Calculated properties

Q: What does r2SCAN give for the (Ga(Si)–Zn(Si)) defect complex in Si (ground-state structure at each charge state q)?
A: The relaxation volume (charge 0) is 6.7 Å³, the slope of the formation energy with tensile biaxial strain in the (001) plane (charge 0, minimum over orientations) is -80 meV/%, the slope of the formation energy with tensile biaxial strain in the (001) plane (charge 0, maximum over orientations) is -37 meV/%, the slope of the formation energy with tensile strain under uniaxial stress along [110] (charge 0, minimum over orientations) is -99 meV/% and the slope of the formation energy with tensile strain under uniaxial stress along [110] (charge 0, maximum over orientations) is 24 meV/%.

Task: estimate the HSE06 result for F(O) in theta-Al2O3 (ground-state structure at each charge state q) (remark: not checked against measurements).
Answer: relaxation volume (charge +1, Fermi level at the valence band top) 1.5 Å³, relaxation volume (charge +1, Fermi level at the conduction band bottom) 8.8 Å³, slope of the formation energy with tensile biaxial strain in the (001) plane (charge +1, Fermi level at the valence band top) -26 meV/% and slope of the formation energy with tensile strain under uniaxial stress along [100] (charge +1, Fermi level at the valence band top) 10 meV/%

Task: estimate the PBEsol result for Cl(i) in magnesium oxide (MgO) (lowest-energy state along the hop path) (remark: not checked against measurements).
Answer: relaxation volume (charge +1, Fermi level at the valence band top) 27.6 Å³ and relaxation volume (charge +1, Fermi level at the conduction band bottom) 37.4 Å³

Task: estimate the DD-r2SCAN result for F on O's site next to a vacancy of O in β-Ga2O3 (C2/m) (in its lowest form at each charge) (remark: the pair may not be bound; not checked against measurements).
Answer: relaxation volume (charge +3, Fermi level at the valence band top) 4.2 Å³, relaxation volume (charge +3, Fermi level at the conduction band bottom) 25.7 Å³, slope of the formation energy with tensile biaxial strain in the (001) plane (charge +3, Fermi level at the valence band top) 36 meV/% and slope of the formation energy with tensile strain under uniaxial stress along [100] (charge +3, Fermi level at the valence band top) 55 meV/%